Computed values

Within DFT-HSE06, orthorhombic NiPr2O4 (Cmce, #64) (remark: 4f levels left out) is found to have a computed min. direct gap of 4.05 eV. Within DFT-HSE06, orthorhombic Pu2OBr8 (Immm, #71) is found to have a computed min. direct gap of 1.15 eV. tetragonal In2AlP3 (indium aluminum phosphide) (I-4m2, #119) was studied in DFT-HSE06, where its computed min. direct gap equals 2.10 eV and its computed band gap with SOC equals 2.08 eV. Na2ScGaI6 (R3) was studied in r2SCAN+rVV10, where its computed min. direct gap equals 2.11 eV and its computed band gap with SOC equals 1.93 eV. monoclinic Li2CoO3 (lithium cobalt oxide) (C2/m, #12) was studied in r2SCAN+U, where its computed min. direct gap equals 1.56 eV. Within DFT-HSE06, monoclinic Cd2MnNbO6 (cadmium manganese niobium oxide) (C2/m, #12) is found to have a computed min. direct gap of 2.92 eV. Within DFT-HSE06, tetragonal Np2O2BrCl (P4mm, #99) is found to have a computed min. direct gap of 2.74 eV. monoclinic PdGa2Br8 (palladium gallium bromide) (C2/m, #12) was studied in r2SCAN+rVV10, where its computed min. direct gap equals 1.67 eV. Within DFT-HSE06, orthorhombic NaTl3Nb4O17P2 (Ama2, #40) is found to have a computed min. direct gap of 3.73 eV, a computed band gap with SOC of 3.72 eV and a computed direct band gap with SOC of 3.72 eV. trigonal Cs2ThBr6 (cesium thorium bromide) (P-3m1, #164) was studied in r2SCAN+rVV10, where its computed min. direct gap equals 4.40 eV and its computed band gap with SOC equals 4.28 eV. monoclinic AgOCN (silver(I) cyanate) (P21/m, #11) was studied in GW (G0W0@r2SCAN), where its computed min. direct gap equals 5.38 eV, its VBM quasiparticle weight Z equals 0.79, its Z_CBM equals 0.82, its computed band gap with SOC equals 5.19 eV and its computed direct band gap with SOC equals 5.37 eV. triclinic Ti2ON2 (P1, #1) was studied in DFT-r2SCAN, where its computed min. direct gap equals 1.27 eV. Within DFT-HSE06, monoclinic Th(TeO3)2 (thorium tellurite) (P21/c, #14) is found to have a computed min. direct gap of 5.06 eV, a computed band gap with SOC of 4.97 eV and a computed direct band gap with SOC of 5.00 eV. Within DFT-HSE06, monoclinic Y2SnF8 (yttrium tin fluoride) (C2/m, #12) is found to have a computed min. direct gap of 5.40 eV, a computed band gap with SOC of 5.10 eV and a computed direct band gap with SOC of 5.34 eV. Within DFT-HSE06, trigonal Rb3YTa2O8 (rubidium yttrium tantalum oxide) (P-3m1, #164) is found to have a computed min. direct gap of 5.97 eV, a computed band gap with SOC of 5.89 eV and a computed direct band gap with SOC of 5.94 eV. Within DFT-HSE06, orthorhombic Rb3CuGe4 (rubidium copper germanide) (Pmmn, #59) is found to have a computed min. direct gap of 1.68 eV and a computed band gap with SOC of 1.42 eV. Within DFT-HSE06, triclinic RbVO8I2 (P-1, #2) is found to have a computed min. direct gap of 4.28 eV, a computed band gap with SOC of 4.23 eV and a computed direct band gap with SOC of 4.27 eV. rhombohedral PbY2At2 (R-3m, #166) was studied in DFT-HSE06, where its computed min. direct gap equals 1.02 eV and its computed band gap with SOC equals 0.00 eV. cubic Ca6ZrS8 (calcium zirconium sulfide) (Fm-3m, #225) was studied in GW (G0W0@r2SCAN), where its computed min. direct gap equals 3.87 eV, its VBM quasiparticle weight Z equals 0.77, its Z_CBM equals 0.78, its computed band gap with SOC equals 3.80 eV and its computed direct band gap with SOC equals 3.82 eV. monoclinic Tl3Nd2YTe6 (thallium neodymium yttrium telluride) (C2/m, #12) was studied in DFT-HSE06 (remark: 4f levels left out), where its computed min. direct gap equals 1.77 eV, its computed band gap with SOC equals 0.84 eV and its computed direct band gap with SOC equals 1.59 eV. Within DFT-HSE06, KCeAgTe3 (P21/m) is found to have a computed min. direct gap of 0.81 eV, a computed band gap with SOC of 0.60 eV and a computed direct band gap with SOC of 0.65 eV. monoclinic NbKOBr4 (C2, #5) was studied in DFT-HSE06, where its computed min. direct gap equals 2.82 eV and its computed band gap with SOC equals 2.73 eV. Within DFT-HSE06, trigonal FrMoS2O8 (P-3, #147) is found to have a computed min. direct gap of 4.74 eV. Within DFT-HSE06, tetragonal Pb2UF8 (lead uranium fluoride) (I4/mmm, #139) is found to have a computed min. direct gap of 3.26 eV. triclinic Gd3UO7 (gadolinium uranium oxide) (P-1, #2) was studied in DFT-HSE06, where its computed min. direct gap equals 3.49 eV. Within r2SCAN+rVV10, orthorhombic Cs2KLuAs2 (cesium potassium lutetium arsenide) (Ibam, #72) is found to have a computed min. direct gap of 1.56 eV. tetragonal Sr3CrO5 (strontium chromium oxide) (I4/mcm, #140) was studied in DFT-HSE06, where its computed min. direct gap equals 3.50 eV. Within DFT-HSE06, orthorhombic C2H2AgN7O4 (P212121, #19) is found to have a computed min. direct gap of 4.07 eV and a computed band gap with SOC of 4.03 eV. Within DFT-HSE06, double perovskite IrFeCa2O6 is found to have a computed min. direct gap of 1.44 eV. Within DFT-HSE06, monoclinic Sr2Ag2F7 (strontium silver fluoride) (C2/m, #12) is found to have a computed min. direct gap of 1.36 eV. Within DFT-HSE06, monoclinic C8H4Br3N (P21/c, #14) is found to have a computed min. direct gap of 3.92 eV and a computed band gap with SOC of 3.85 eV. trigonal K3DyV2O8 (potassium dysprosium vanadium oxide) (P-3m1, #164) was studied in GW (G0W0@r2SCAN) (remark: 4f levels left out), where its computed min. direct gap equals 6.15 eV, its VBM quasiparticle weight Z equals 0.75 and its Z_CBM equals 0.77.